Calculated properties

Crystal; System; Functional; Remark; Stable charge with the Fermi level at the VBM of Al0.25Ga0.75N [e]; Stable charge with the Fermi level at the CBM of Al0.25Ga0.75N [e]
Ga-on-Si substitution near the Si3N4/polar Al0.25Ga0.75N interfaces; 5.0 Å into the amorphous Si3N4 from interface 2, the N face, (000-1), of Al0.25Ga0.75N against Si3N4, at a site bonded to 4 N; TASK; "one site in one model; shallow levels aren't counted"; 0.00; -1
F-decorated V_O near the interface between SiO2 and the polar Al0.25Ga0.75N surfaces; a-SiO2, 1.0 Å from interface 1 on metal-polar Al0.25Ga0.75N(0001); TASK; "one site in one model; shallow levels aren't counted"; 1; -1